First-principles data

Calculations on a slab model of the orthorhombic Pca21 Hf0.5Zr0.5O2 (101) surface (free-standing, 12 cation layers) (polarization along c, alternating Hf and Zr planes, 1×2 supercell, 1 O²⁻ moved from the negative to the positive surface per 74 Å² cell) with r²SCAN+rVV10 (remark: not checked against measurements) yield an effective co-ordination number of cation layer 1, counting inwards from the face with positive bound polarisation charge of 4.8, an effective co-ordination number of cation layer 2, counting inwards from the face with positive bound polarisation charge of 6.2, an effective co-ordination number of cation layer 3, counting inwards from the face with positive bound polarisation charge of 6.7, an effective co-ordination number of cation layer 4, counting inwards from the face with positive bound polarisation charge of 6.8, an effective co-ordination number of cation layer 5, counting inwards from the face with positive bound polarisation charge of 6.8 and an effective co-ordination number of cation layer 6, counting inwards from the face with positive bound polarisation charge of 6.8. Calculations on the reaction Si-O + HBr → Si-Br + H-O of one molecule with one Si-O bond in amorphous SiO2 (at one 1.62 Å bond picked for a low product, with the attacked Si bonded to 4 O, and the leaving O to 2 Si at an angle of 143° to the bond, in the product) with r²SCAN+rVV10 (remark: a learned potential made the glass) yield a Bader atomic charge Q of the attacked silicon centre of 3.14 e, a QTAIM charge of the leaving O atom of -1.49 e, a Bader effective charge of the Br atom originating from the molecule of -0.68 e and a net atomic charge of the transferred H from Bader analysis of 0.68 e.